DFT results

4H-SiC in P63mc, Si on C's site next to Ti on Si's site, 4H polytype, charge +1, spin 1/2, on the quasi-cubic site of C and the quasi-cubic site of Si, about C3v symmetry, nucleus: Si with 4 C at 1.88 to 2.00 Å, 6.66 Å from the atom with the most spin by PBEsol on HSE06 geometries (remark: the isotropic part lacks core polarization) => ²⁹Si a_iso -14.9 MHz, ²⁹Si dipolar hyperfine coupling T (A∥ = a_iso + 2T) -2.49 MHz